Calculations on cubic Fe3Zn (Pm-3m, no. 221) with phonons alone in PBEsol, with the spins held in order, at 300 K yield an electron-phonon resistivity ρe-ph at room temperature of 13.57 μΩ-cm and a phonon-limited electron mean free path at room temperature of 10.0 nm.